Computed values

## Co₂AgSn₄ (space group R-3m)
LDA results
volume: 18.6 Å³ per atom

## ordered Sc₀.₄In₀.₂Al₀.₄N (space group R3m)
PET-OMAD-S (machine-learned potential) results
bulk modulus: 216 GPa

## AlB2-type ScZn₂, -1% (0001) biaxial strain
OFR2 results
volume: 16.6 Å³ per atom

## Ga₇NP₆ (space group I-4m2)
r2SCAN results
volume: 18.8 Å³ per atom

## Sr₂AgGa (space group Amm2)
MACE-MPA-0 (machine-learned potential) results
remark: doubtful: it relaxed to a cell whose proportions differ from the given one's by over 8%
lowest optical phonon at the zone centre (negative if imaginary): 73.88 cm⁻¹

## W2IrPt (space group Pmmm)
r2SCAN+rVV10 results
density of states within about 0.2 eV of the Fermi level: 0.522 states/eV per atom
mean Fermi velocity: 5.063 10⁵ m/s

## CsZnAs (space group C2/m)
PBEsol results
remark: doubtful
mean electronic relative permittivity: 7.574
long-wavelength refractive index (mean over directions): 2.752

## zinc fluorozirconate (ZnZrF₆) (space group R-3), uniaxial strain ε = +0.8% along [0001]
PBEsol results
static dielectric constant: 7.2

## Ca₂OTe (space group I-42d), lattice fixed to that of Cd₂OTe
HSE06 results
lowest optical phonon at the zone centre (negative if imaginary): -48.87 cm⁻¹

## TiNbVW (space group F-43m), under 6 GPa
r2SCAN results
lattice constant a: 6.272 Å
density: 10.11 g/cm³
mean distance to the nearest neighbour: 2.716 Å
shortest distance from W to its first shell of neighbours: 2.716 Å
longest distance from W to its first shell of neighbours: 2.716 Å
change in volume: -2.939 %

## Sr2TeBr2 (space group R-3m)
rVV10 results
mean electron effective mass: 0.56 electron masses

## Mo₂Cu₃Ni (space group P-6m2), lattice fixed to that of Mo₂Ru₃Ni
PBEsol results
remark: without LO-TO splitting
highest zone-center phonon frequency: 257 cm⁻¹